Calculated properties

HSE06 predicts that C on O's site in rutile GeO2 [P42/mnm] (neutral) has an on-site force constant of C (softest direction) of 10.1 eV/Å², an on-site force constant of C (intermediate direction) of 22.6 eV/Å² and an on-site force constant of C (stiffest direction) of 35.5 eV/Å². TASK on r²SCAN geometries gives W-doped InGaZnO$_4$ (R3m, 11.1% of Zn sites substituted, 1.4×10²¹ cm⁻³) (crystalline, Ga and Zn in distinct layers, ordered neutral dopants, lattice constants fixed at pristine r2SCAN values, dopant site symmetry m, SOC neglected) (remark: the same calculation in HSE06 missed its lab check) a calculated change in the band gap (undoped host with as many electrons in jellium) of -0.052 eV, a rise of the absorption edge (undoped host with as many electrons in jellium) of 1.766 eV, an optical effective mass (undoped host with as many electrons in jellium) of 0.623 m_e and a unscreened plasma energy (undoped host with as many electrons in jellium) of 2.46 eV. r²SCAN+rVV10 predicts that calcium-doped tetragonal Hf$_{0.5}$Zr$_{0.5}$O$_2$ (space group P42/nmc) with Ca on 3.12% of its cation sites and compensating vacancies on 1.56% of its O sites (epitaxially strained to the (111) plane of the polar phase at -3% biaxial strain, in its own lowest-energy orientation, single Zr$_{16}$Hf$_{15}$CaO$_{63}$ SQS) (remark: the tetragonal cell is distorted, and is tetragonal only on average) has an effective coordination number of O of 3.2 and a mean bond length of O of 2.128 Å. HSE06 + Boltzmann transport with a constant mean free path predicts that Rh5Ge3 [Pbam] (r2SCAN structure, axes c < a < b) (remark: the same calculation in r2SCAN missed its lab check) has an apparent carrier density from the size of the mean Hall coefficient at 295 K of 8.57 ×10²² cm⁻³ and a Hall mobility at 295 K per nm of mean free path of 0.353 cm²/(V s). HSE06 on r²SCAN geometries gives a Ga atom (bonded to 5 O at 1.85 to 2.12 Å) in amorphous In-Ga-Zn-O (In:Ga:Zn = 1:4:1) (defect-free quenched configuration #2) (remark: such values missed their lab check; a learned potential made the glass) a quadrupole coupling C_Q of ⁷¹Ga of 11.2 MHz. B2GP-PLYP-D3(BJ)//ωB97X-D3(BJ) gives the gas-phase dissociative ionization e⁻ + triazole → C2H2N3⁺ (SMILES C1=NC=N[N]1) + H + 2 e⁻ (parent molecule: 1,2,4-triazole) (remark: this method's mean absolute error is over its lab check's limit; a ground state's spin is unsure) a thermochemical threshold energy at 0 K of 14.82 eV. r²SCAN-D4//ωB97X-D3(BJ) predicts that the gas-phase dissociative ionization e⁻ + GaMe(hfac) → GaMe⁺ + hfac + 2 e⁻ (hfac: hexafluoroacetylacetonato) (remark: not checked against measurements) has a thermochemical threshold energy at 0 K of 11.23 eV. ωB97M-V//r²SCAN+rVV10 predicts that the reaction O-H* + HfCp(NMe2)3 → O-Hf(C5H5)(NMe2)2* + HNMe2 (HfCp(NMe2)3 = (cyclopentadienyl)tris(dimethylamido)hafnium) on OH/NH-covered β-Si$_3$N$_4$(0001), with 6.0 OH nm⁻² and 6.0 NH nm⁻² (1.50 nm² of surface per supercell) (remark: not checked against measurements; the slab has a lower form) has a reaction energy (from the separated reactants to the separated products) of -1.68 eV. r²SCAN+rVV10 gives the AlCl3/Si(100) adsorption system, bare p(2×2) substrate with buckled dimers (coverage 0.85 × 10¹⁴ cm⁻², molecular state) a net Bader charge on the adsorbate of -0.11 e and a vacuum level shift on adsorption of 0.10 eV. B2GP-PLYP-D3(BJ)//ωB97X-D3(BJ) gives gaseous RuBr⁻ (quintet, anion of: ruthenium monobromide) (remark: the triplet is spin-contaminated, so the true gap may differ much) an electronic energy of the triplet relative to the quintet of 0.37 eV. LAK on r²SCAN+rVV10 geometries gives 2H-MoS$_2$ (P63/mmc) doped on the Mo site to V/(V + Mo) = 12.5% (2.3×10²¹ cm⁻³) (bulk layered material, ordered neutral dopants, lattice constants fixed at pristine r2SCAN+rVV10 values, SOC neglected) (remark: the same calculation in HSE06 missed its lab check; the band is ill-defined at some k-points) an optical effective mass of the holes of 0.969 m_e and a unscreened plasma energy of 1.81 eV. transition-state theory on optB88-vdW//r²SCAN+rVV10 predicts that the reaction Hf(NMe2)4 → Hf(NMe2)3* + NMe2* (Hf(NMe2)4 = tetrakis(dimethylamido)hafnium) at a full inhibitor layer of thiophene (bound by thiophene → C4H4S*; 2.5 per nm²) on Ru(0001) (clean surface) (supercell area 1.57 nm², p$_{gas}$ = 10 Pa) (remark: not checked against measurements; from a constrained structure, not a true saddle; with estimated vibrations) has a log10 of the rate constant of the reaction from the adsorbed state in s⁻¹ (250 °C) of -12.7.